Calculated properties

| Formula | Space group | Case | Functional | Remark | Result | experiment |
|---|---|---|---|---|---|---|
| LiH2OCl | Cmcm, #63 | -0.75% (100) biaxial strain | PBE+D3 | - | mean electron effective mass 0.47 m_e | - |
| MoRh3 | Pm-3m | on the lattice of NbRh3 | DFT (r2SCAN) | - | elastic constant C44 169.7 GPa; Poisson's ratio (Hill average) 0.261; longitudinal speed of sound in a polycrystal 6.210 km/s; transverse speed of sound in a polycrystal 3.533 km/s; elastic Debye temperature 480.1 K | - |
| Ag6Mn2O7 | P2/c, #13 | - | PBE+U | - | net magnetic moment 0.40 μB/atom | - |
| Ti2TaVSi8 | C222, #21 | - | PET-MAD-S 1.6 (machine-learned potential) | - | bulk modulus 150 GPa | - |
| orthorhombic perovskite barium titanium oxide | - | - | hybrid DFT (HSE06) | - | calculated band gap 3.60 eV | BaTiO3 (P4mm): band gap 3.3 eV (n-type) |
| PbGe2SnTe5 | P3m1, #156 | P3m1-ordered, unlike-pair fraction 20% | DFT (PBE) | - | calculated band gap 0.00 eV | - |
| MgCdAsCl | P-6m2, #187 | - | DFT (PBE) | - | calculated band gap 0.00 eV | - |
| GeBi3SbS7 | P3m1, #156 | - | rVV10 | - | density 5.674 g/cm³; mean distance to the nearest neighbour 2.777 Å; lattice constant a 4.032 Å; lattice constant c 21.73 Å; mean distance from the S site to its first shell of neighbours 2.859 Å | - |
| CaAl2HfO6 | Imm2, #44 | P = 8 GPa | DFT (PBE) | - | volume 9.8 Å³/atom | - |
| LaAlTe3 | I-4m2 | - | DFT (PBEsol) | - | lowest optical phonon at the zone centre (negative if imaginary) 14.66 cm⁻¹ | - |
| AlIn3O6 | R3 | +0.8% biaxial strain in the (0001) plane | DFT (PBE) | - | volume 12.0 Å³/atom | - |
| Pb2CGe | R3m, #160 | - | PET-OMAD-S (machine-learned potential) | without LO-TO splitting | highest zone-center phonon frequency 442 cm-1 | - |
| TiNbMoSi6 | P2, #3 | - | MACE-MPA-0 (machine-learned potential) | - | volume 14.1 Å³/atom | - |
| MgCd3Zn2S6 | P3m1, #156 | - | GLLB-SC | - | mean electron effective mass 0.21 m_e | - |
| ordered Sn0.5Si0.5O2 | Pmma, #51 | - | rigid-ion Morse (force field) | - | bulk modulus 97 GPa | - |
| ordered WS1.5Te0.5 | P-3m1, #164 | P3m1-ordered, unlike-pair fraction 5% | PBE+D3(BJ) | doubtful: the gap is so narrow that the bands may be inverted | mean electron effective mass 0.88 m_e | - |
| germanium(IV) sulfide (GeS2) | P4_2/nmc, #137 | -1.5% (001) biaxial strain | PBE+D3(BJ) | - | strain normal to the (001) plane 1.415 % | - |
| Ti2Sn3S5Se5 | P3m1, #156 | - | RPBE | doubtful: it includes the strain energy of another functional's geometry | formation energy -0.58 eV/atom | - |
| CuTa | Pm-3m | - | PET-OMat-S (machine-learned potential) | - | bulk modulus 185 GPa | - |
| Mo3PtS8 | P-6m2 | - | MACE-MPA-0 (machine-learned potential) | doubtful: it includes the strain energy of another functional's geometry | formation energy -0.58 eV/atom | - |
| Al7Ga2P3As6 | Cm, #8 | -4.5% [100] uniaxial strain | DFT-LDA | - | mean electron effective mass 0.35 m_e | - |
| Mn2GaAlGe2 | P4mm, #99 | -2.4% (110) biaxial strain | DFT (r2SCAN) | doubtful: it includes the strain energy of another functional's geometry | energy relative to the unstrained cell 36.95 meV/atom | - |
| CeZrNi4 | F-43m, #216 | - | SevenNet-0 (machine-learned potential) | - | volume 14.7 Å³/atom | - |
| HfPt7Si8 | Pm, #6 | - | DFT (r2SCAN) | - | density 11.82 g/cm³; mean distance to the nearest neighbour 2.437 Å; lattice constant a 8.315 Å; lattice constant b 3.604 Å; lattice constant c 8.323 Å; β of the conventional cell 95.21 ° | - |